clean Ru(0001), surface Ru atom (bonded to 9 Ru, and to I of the adsorbate; level with the adsorbate-free surface's top heavy atom) beside intact adsorbed HI, adsorbed at an areal density of 0.99/nm² by PBEsol ΔSCF on r2SCAN+rVV10 geometries (remark: its lab check passed, but had no case like this; at best metastable, as a reacted form is lower) => Ru 3d5/2 XPS peak position on a Fermi-referenced binding-energy scale calibrated with one measured line 279.72 eV, Ru 3d5/2 core-level shift with respect to the substrate line -0.27 eV